Calculated properties

r2SCAN meta-GGA predicts that SnMg3 in No. 139 has a width of the hyperbolic range of photon energy of 0.00 eV, a chroma C* of 3, a lightness L* of 89, a redness a* of -1, a yellowness b* of -3 and a least plasma energy over polarisations of 6.82 eV.

r2SCAN meta-GGA predicts that alpha-PbO2-type GeO2 has a density-of-states mass of the electrons of 0.25 mₑ, an electron mass in the lightest direction of 0.24 mₑ, an electron mass in the heaviest direction of 0.26 mₑ, an electrons' distance to the next band at their edge of 3.95 eV, a density-of-states mass of the holes of 4.83 mₑ and a hole mass in the lightest direction of 0.92 mₑ.

r2SCAN+rVV10 predicts that Nd3AgSiS7 in P63 has a hydrostatic piezoelectric coefficient of 1.4 pC/N, a least principal strain coefficient in a field along the polar axis of -4.5 pC/N, a largest piezoelectric shear coefficient of 10.6 pC/N and a largest coupling of a shear thickness vibration of 2.6 %.

r2SCAN meta-GGA gives Be3Co in No. 139 a volume of 8 Å³/atom.